When W(NtBu)2(NMe2)2 adsorbed on bare MgO(100) (coverage 0.57 per nm², intact) is calculated with r2SCAN+rVV10, the deformation energy of the surface is 0.95 eV, the deformation energy of the adsorbate is 2.09 eV, the interaction energy of the deformed adsorbate and surface is -4.81 eV and the nonlocal dispersion term of the adsorption energy is -1.00 eV.

When the band of the bend of OH bonded to Si (mixed with the motion of the slab's own bonds; the lower in wavenumber of 2 such; one mode per cell) at the reacting site before the step O-H* + SiCl4 → O-SiCl3* + HCl on amorphous SiO2 with a surface OH density of 4.1 nm⁻² (1.5 nm² cell) is calculated with DFT-PBEsol (remark: not checked against measurements; one small patch, and a learned potential made the glass; less sure, as it couples to atoms that were held; rough, from few k-points), the infrared intensity (per cell, summed over both in-plane directions) is 380 km/mol.

When a surface Ta atom (bonded to H and 10 Ta; 0.1 Å above the adsorbate-free surface's top heavy atom) beside reacted AlMe2Cl (split into C2H5Al (on Ta), H (on Ta) and Cl (on Ta)) on clean Ta(110) (coverage 0.81 per nm²) is calculated with r2SCAN on r2SCAN+rVV10 geometries (remark: other products may be lower), the Bader charge of Ta (ground state) is 0.18 e and the Bader charge of Ta (with the core hole, counting its charge) is -0.51 e.

We ran DFT-r2SCAN on an O atom (bonded to 4 Zn; 3.93 Å from the defect) at an O vacancy (charge +2; the missing O was bonded to 1 Ga and 3 Zn; nearest metals Zn at 2.3 Å, Zn at 2.8 Å, Zn at 3.3 Å, Zn at 3.3 Å and Zn at 3.6 Å) in amorphous gallium zinc oxide with an atomic Ga:Zn ratio of 1:2 (remark: such values missed their lab check; a learned potential made the glass; includes a lasting rearrangement of the glass) and found that its quadrupole coupling C_Q of ¹⁷O is 3.83 MHz and its field-gradient asymmetry η is 0.48.